First-principles data

GGA-PBEsol run on rhombohedral In7P5As2 [R3m, rhombohedral] finished: volume = 26.2 Å³/atom
GGA-PBEsol run on trigonal BaZrV2O8 [P-3m1, trigonal] finished: volume = 16.5 Å³/atom